At the DFT (PBEsol) level, SnPt$_7$Pd (space group Imm2) shows a density of states within about 0.4 eV of the Fermi energy of 0.959 states/eV per atom and a mixing energy relative to Pd$_8$Sn and Pt$_8$Sn in the I4/mmm structure of -0.368 meV atom⁻¹.
At the HISS level, NiTi$_2$Si$_2$ (space group P4/mbm) shows a density of states within about 0.4 eV of the Fermi energy of 0.332 states/eV per atom.
According to r2SCAN meta-GGA, Ge substituting for Al in BiRu2AlO6 (space group R3) (1 in 4) has a lattice parameter a of 5.207 angstrom, a lattice constant c of 14.62 angstrom, an average nearest-neighbor distance at the 6-coordinate dopant site of 1.921 angstrom and a change in cell volume per atom of 0.867 %.
At the DFT (PBEsol) level, neutral tantalum on the titanium site (Ta$_\text{Ti}$) in Mo$_4$TaTi (space group Cmmm) (36-atom supercell) shows a density of states within about 0.4 eV of the Fermi energy of 0.589 states/eV per atom.
According to r²SCAN+SOC, the (110) surface of In$_2$PBi (space group I$\bar{4}$2d) (slab thickness = 6.7 Å) has an ionisation energy of 4.56 eV.
At the r2SCAN meta-GGA level, a copper substitutional on rhodium (Cu$_\text{Rh}$) in RhBaB (space group P4/nmm) (on 1 of 8 sublattice sites) shows a density of states within about 0.4 eV of the Fermi energy of 0.621 states/eV per atom.
According to HSE06 hybrid DFT, CoInSb (space group F$\bar{4}$3m) has a density of states within about 0.4 eV of the Fermi energy of 0.453 states/eV per atom.
According to r²SCAN+SOC, an indium substitutional on tin (In$_\text{Sn}$) in PtSn$_2$ZrS$_8$ (space group C2/m) (on 1 of 4 sublattice sites) has a calculated largest energy gap near the Fermi level of 0.924 eV and a calculated HOMO-LUMO gap of 0.000 eV.
According to DFT (PBEsol), In3AsSSe2 (space group Pmn21) has a bulk elastic modulus of 25 GPa.
According to MACE-MPA-0+D3(BJ) (machine-learned potential), SnZnAgNaS$_4$ (space group I$\bar{4}$) has a polycrystalline shear modulus in the Voigt-Reuss-Hill approximation of 11.18 GPa, a Young's modulus E in the Hill approximation of 31.21 GPa, a highest Gamma-point phonon wavenumber of the calculated cell of 324.3 1/cm, a mixing energy relative to Ag$_2$ZnSnS$_4$ and Na$_2$ZnSnS$_4$ in the I$\bar{4}$2m structure of -1.022 meV atom⁻¹, a Poisson's ratio ν$_H$ in the Hill approximation of 0.396 and a v$_L$ (polycrystal) of 4.067 km s⁻¹.
According to DFT-LDA, the (101) surface of Tl$_2$SeCl$_2$Br$_4$ (space group I4/m) (slab thickness = 17.4 Å) has an E$_{vac}$ − E$_{CBM}$ of 4.94 eV.
At the DFT (PBEsol) level, the (110) surface of TaMo (space group P4mm) (4.5 Å film) (remark: doubtful) shows a density of states within about 0.2 eV of the Fermi energy of 1.239 states/eV per atom.